Simulation summary

According to r²SCAN, tetragonal Cu3Ag2 [I4/mmm, No. 139] has a net moment of 0.00 μB per atom.

At the r²SCAN+rVV10 level, orthorhombic CuGeAsS [Pca21, No. 29] shows a shear modulus of 39 GPa and a Young's modulus of 101 GPa.

At the Boltzmann equation in PET-MAD, on a structure that the potential relaxed and DFT didn't level, orthorhombic CdGa3As3Se [Pmm2, No. 25] (temperature: 300, grain: 20) shows a share of the lattice thermal conductivity that is tunnelling between modes at 300 K by the Boltzmann equation in a learned potential of 1.33 %, a share of the heat-carrying phonons' scattering that is by four-phonon collisions at 300 K by the Boltzmann equation in a learned potential of 10.9 %, a free path beyond which half of the heat is carried at 300 K by the Boltzmann equation in a learned potential of 63.0 nm, a lattice thermal conductivity along a at 300 K by the Boltzmann equation in a learned potential of 7.66 W/(m K), a lattice thermal conductivity along b at 300 K by the Boltzmann equation in a learned potential of 8.48 W/(m K) and a lattice thermal conductivity along c at 300 K by the Boltzmann equation in a learned potential of 4.14 W/(m K).

At the r²SCAN+rVV10 with independent particles and HSE06's gap level, orthorhombic Ca3CdO4 [Cmmm, No. 65] shows a Abbe number of 34.5.

At the r²SCAN level, cubic Fe7Co [Im-3m, No. 229] shows a density of 8.09 g/cm³, an energy above competing phases of 8 meV/atom, a cohesive energy of 4.73 eV/atom and a states at Fermi level of 0.74 per eV per atom.

At the rev-vdW-DF2 level, tetragonal ThSbSe [P4/nmm, No. 129] shows a density of 9.02 g/cm³, an energy above competing phases of 10 meV/atom and a states at Fermi level of 0.51 per eV per atom.

As measured, BiOF (P4/nmm) has a band gap of 3.4 eV. As measured, BiOF (matlockite (PbFCl) type, P4/nmm) has a band gap of 3.6 eV. At the HSE level, BiOF [Pbcm] shows a computed least direct gap of 4.41 eV and a computed band gap with spin-orbit coupling of 3.95 eV.

At the r²SCAN level, rhombohedral LiRuF6 [R-3, No. 148] shows an energy of formation of -2.34 eV per atom.

At the anisotropic Eliashberg theory in r²SCAN level, Pr7Pt3 [P63mc] shows a superconducting temperature by anisotropic Eliashberg theory in r2SCAN of 1.5 K.

According to r²SCAN, orthorhombic La2CoO4 [Cmce] has a net moment of 0.00 μB per atom.

According to r²SCAN, cubic CsPd4Sb12 [Im-3, No. 204] has a volume of 26.1 Å³ per atom.

At the DD-r²SCANH with spin-orbit coupling level, rhombohedral La3ScO6 [R-3, No. 148] shows a computed band gap of 6.56 eV.

At the r²SCAN level, monoclinic Li3LuBr6 [C2, No. 5] shows an energy of formation of -1.87 eV per atom.

According to r²SCAN, for its lowest face, L12 Cu3Au [Pm-3m] has a surface energy of 1.33 J/m² and a work function of 4.89 eV.

At the phonons alone in PBEsol, with the spins held in order, at 300 K level, Sc2Fe3Al [R-3m] shows a phonon-limited mean free path of electrons at 300 K of 2.8 nm and a phonon-limited resistivity at 300 K of 55.32 μΩ cm.

At the r²SCAN, with independent particles level, orthorhombic La11Ir4In9 [Cmmm, No. 65] shows a film's extinction coefficient k at 193 nm of 2.03, a film's refractive index n at 193 nm of 0.95 and a thickness for an optical density of 3 at 193 nm of 56 nm.

At the perturbation theory (r²SCAN) level, tetragonal Rb2HgSnSe4 [I-42m, No. 121] shows an electronic permittivity, as AMSET was given it of 5.6.

According to r²SCAN, tetragonal Ag2CuSbSe4 [I-4, No. 82] has an energy of formation of -0.18 eV per atom.

According to r²SCAN, monoclinic GePN3 [Cc, No. 9] (temperature: 300) has a lattice thermal conductivity in its best direction at 300 K by the Boltzmann equation in r2SCAN of 57.80 W/(m K), a mean lattice thermal conductivity with one isotope of each element at 300 K by the Boltzmann equation in r2SCAN of 53.51 W/(m K), a share of the heat-carrying phonons' scattering that is by four-phonon collisions at 300 K by the Boltzmann equation in r2SCAN of 3.8 %, a free path beyond which half of the heat is carried at 300 K by the Boltzmann equation in r2SCAN of 341.2 nm, a lattice thermal conductivity along a at 300 K by the Boltzmann equation in r2SCAN of 44.16 W/(m K) and a lattice thermal conductivity along b at 300 K by the Boltzmann equation in r2SCAN of 51.41 W/(m K).

According to r²SCAN, monoclinic Ba3MoO6 [P21/c, No. 14] has a net moment of 0.00 μB per atom.

At the r²SCAN+rVV10 level, hexagonal Rb3TeSe2 [P-62m, No. 189] shows a net moment of 0.00 μB per atom.

According to r²SCAN+U, with HSE06's ε∞, orthorhombic CrVO4 [Cmcm] has a highest vibration at Γ, with the longitudinal shift of 1017 cm⁻¹ and a static birefringence of 0.294.

According to HSE06+D3, trigonal Ho2CF2 [P-3m1, No. 164] has an energy of formation of -2.65 eV per atom.

At the r²SCAN level, monoclinic Zn2Al2S5 [C2, No. 5] shows a computed band gap of 3.53 eV.

At the a photodiode's simulation (drift-diffusion, with HSE06's gap and AMSET on r²SCAN's bands) level, rhombohedral LaSeI [R-3m, No. 166] shows a photodiode bandwidth of 0.21 GHz, a bandwidth-efficiency product of 0.21 GHz, a saturation current density of 11.3 A/cm² and a quantum efficiency at 193 nm of 100 %.

At the r²SCAN level, orthorhombic Zr3GeN [Cmcm, No. 63] (spin-orbit: if heavy) shows a resistivity at 300 K of a square wire 8 nm wide in r2SCAN, with any correction for spin-orbit coupling of 28.6 μΩ cm.

According to r²SCAN, orthorhombic NbCuSi [Pnma, No. 62] has an energy of formation of -0.50 eV per atom.

According to r²SCAN, tetragonal lutetium tellurate [P42/mnm, No. 136] has a volume of 13.0 Å³ per atom.

At the r²SCAN+rVV10 level, trigonal Bi2Ga2Se5 [P-3m1, No. 164] shows an energy of formation of -0.40 eV per atom.

At the Boltzmann equation in r²SCAN+rVV10, with S's mass set to 127.6 level, orthorhombic Ba2MnS3 [Pnma, No. 62] (temperature: 300, mass of: S, mass: 127.6) (remark: without scattering by spins) shows a lattice thermal conductivity along b at 300 K by the Boltzmann equation in r2SCAN, with one element's mass changed of 2.89 W/(m K) and a lattice thermal conductivity along c at 300 K by the Boltzmann equation in r2SCAN, with one element's mass changed of 1.46 W/(m K).

According to Boltzmann equation in the hybrid HSE06, with Al's mass set to 150, chalcopyrite copper aluminum ditelluride (temperature: 300, mass of: Al, mass: 150.0) has a mean lattice thermal conductivity at 300 K by the Boltzmann equation in HSE06, with one element's mass changed of 8.14 W/(m K), a lattice thermal conductivity in its best direction at 300 K by the Boltzmann equation in HSE06, with one element's mass changed of 8.82 W/(m K), a lattice thermal conductivity in its worst direction at 300 K by the Boltzmann equation in HSE06, with one element's mass changed of 7.80 W/(m K), a ratio of the best direction's lattice thermal conductivity to the worst's at 300 K by the Boltzmann equation in HSE06, with one element's mass changed of 1.13, a mean lattice thermal conductivity with one isotope of each element at 300 K by the Boltzmann equation in HSE06, with one element's mass changed of 8.22 W/(m K) and a mean width of the phonons, as a share of their frequency, at 300 K by the Boltzmann equation in HSE06, with one element's mass changed of 1.22 %.

At the r²SCAN+rVV10 level, zinc silicate phase II shows a bulk modulus of 151 GPa.